Calculated properties

Task: estimate the RPBE on r2SCAN+rVV10 geometries result for a zero-bias junction of FE Hf0.5Zr0.5O2(001) (Pca2_1) with C-terminated TaC(111) on both sides (8 cation planes thick, ordered alloy, rock-salt TaC strained to fit the film, single domain, polarization counted from cubic fluorite) (remark: the same calculation in HSE06 missed its lab check; an electrode reconstructed; an interface reacted).
Answer: electron barrier (interface that the polarization points toward) 2.41 eV and hole barrier (interface that the polarization points toward) 1.80 eV

Task: estimate the r2SCAN+rVV10 result for the reaction Al-O + NH3 → Al-NH2 + H-O of one molecule with one Al-O bond in non-crystalline Al3O3N (at one 1.98 Å bond picked as typical, with the attacked Al bonded to 3 O and 2 N, and the leaving O to 3 Al at angles of 88° and 123° to the bond, with the molecule beside it, before it reacts) (remark: a learned potential made the glass; other bonds change too).
Answer: distance from the attacked Al to the leaving O 3.70 Å, distance from the attacked Al to the molecule's N 1.91 Å, distance from the molecule's N to the transferred H 1.07 Å and distance from the leaving O to the transferred H 1.44 Å

Q: What does optB88-vdW//rev-vdW-DF2 give for bond cleavage in CH3NH* to yield CH3* and NH* on the Si-terminated HfSi(210) slab (bulk cell with b < c < a) (remark: not checked against measurements)?
A: The reaction energy (each species adsorbed separately) is -0.74 eV.

Q: What does BEEF-vdW on rev-vdW-DF2 geometries give for an ordered monolayer of the amine C4H11N (R-NH2 → RNH2*, R = butyl) on clean TiN(100) surface (3.2 molecules/nm², 2 per cell) (remark: this kind of calculation missed its lab check; such changes were mostly too negative; its size may be too small, as electrons can leak through the layer)?
A: The change in work function on coating is -1.22 eV.

Q: What does DD-RSH-CAM give for interstitial Cr in monoclinic As2Se3 (P21/c) (remark: a lower state may be missing; less sure for a partly filled d or f shell; the guest may have taken a host atom's site; this method missed its lab check)?
A: The transition level above valence band (+1/-2) is 1.59 eV and the transition level below conduction band (+1/-2) is 0.57 eV.

Task: estimate the RPBE on r2SCAN geometries result for K on Hf's site in amorphous Hf41Si11N48 (mean over sites) (remark: not checked against measurements; a learned potential made the glass).
Answer: substitution energy (against bulk K and bulk Hf) 3.37 eV

Task: estimate the r2SCAN+rVV10 result for a freestanding (111)-oriented monoclinic Hf0.5Zr0.5O2 (P21/c) thin film with a thickness of 6 cation layers (Hf and Zr in alternate planes, bare, doped with 2 N for O and 1 O vacancy per 49 Å² cell, dopants in the outermost cation layer) (remark: not checked against measurements).
Answer: solution energy (taking up NH3 and giving off H2O) 2.725 eV per N and change on doping in the vacuum-level step (face near the dopants minus far face) -0.77 eV

Q: What does DD-PBE0 on HSE06 geometries give for In-site Ga adjacent to O-site N in cubic In2O3 (charge +2, spin 1/2, on the In site with 6 O at a mean 2.19 Å, about C1 symmetry, nucleus: Ga with 4 O at 1.91 to 2.05 Å and 1 N at 1.92 Å, part of the defect, 1.92 Å from the atom with the most spin) (remark: the isotropic part lacks core polarization)?
A: The isotropic ⁶⁹Ga hyperfine coupling a is -98.1 MHz and the axial ⁶⁹Ga hyperfine coupling b (A∥ = a + 2b) is 3.07 MHz.